Calculated properties

Calculations on t-Hf0.5Zr0.5O2 (space group P42/nmc) with 6.25% Al on cation sites, 1.56% compensating V_O and 3.12% uncompensated V_O, each per O site (zero stress, one Hf15Zr15Al2O61 special quasirandom structure (SQS)) with DFT-LDA (remark: not checked against measurements) yield a shortest pseudocubic lattice parameter of 4.992 Å, an intermediate-length cell edge in the pseudocubic setting of 4.995 Å and a max(apc, bpc, cpc) of 5.081 Å.